First-principles data

ωB97X-D3(BJ) gives gaseous IrCl(NH2)⁺ (triplet, cation of: amidochloroiridium) a Ir-Cl distance of 2.122 Å, a Ir-N distance of 1.816 Å and a Cl-Ir-N angle of 122 degrees.
ωB97X-D3(BJ) gives the product complex of the gas-phase protolysis IrCl(CO)3 + CH3OH → Ir(CH3O)(CO)3 + HCl (singlet) a Ir-Cl distance (bond that the reaction breaks) of 3.50 Å, a Ir-Cl Mayer bond order (bond that the reaction breaks) of 0.05, a H-O distance (bond that the reaction breaks) of 1.05 Å, a H-O Mayer bond order (bond that the reaction breaks) of 0.69, a Ir-O distance (bond that the reaction forms) of 2.08 Å and a Ir-O Mayer bond order (bond that the reaction forms) of 0.43.
ωB97X-D3(BJ) predicts that the transition state for the gas-phase abstraction reaction IrCl₃ + CH₃ → IrCl₂ + CH₃Cl (quartet path) has a Ir-Cl distance (breaking bond) of 2.42 Å, a Ir-Cl Mayer bond order (breaking bond) of 0.59, a C-Cl distance (forming bond) of 2.12 Å and a C-Cl Mayer bond order (forming bond) of 0.57.